DFT results

[r²SCAN] Ge2HfO8Zr (I-4, No. 82), -1% isotropic strain within the (001) plane: lattice parameter a = 4.814 Å, lattice constant c = 10.63 Å, mass density = 7.322 g cm⁻³, average distance from each atom to its closest neighbor = 1.825 Å, shortest Ge–neighbor distance in the first coordination shell = 1.768 Å, longest Ge–neighbour distance in the first coordination sphere = 1.768 Å
[PBE] MgZn3O4 (Amm2), -3% uniaxial strain along [010]: volume per atom = 12.7 Å³/atom